baddeleyite-type HfO<sub>2</sub>, defect pair of S at the O position and Al at the Hf position by HSE06 (remark: a level of Al_Hf–S_O may be missing) -> binding energy (positive = bound) for Al<sub>Hf</sub><sup>-</sup> + S<sub>O</sub><sup>4+</sup> -> (Al<sub>Hf</sub>–S<sub>O</sub>)<sup>3+</sup> 4.06 eV, binding energy (positive = bound) for Al<sub>Hf</sub><sup>-</sup> + S<sub>O</sub><sup>0</sup> -> (Al<sub>Hf</sub>–S<sub>O</sub>)<sup>-</sup> 1.47 eV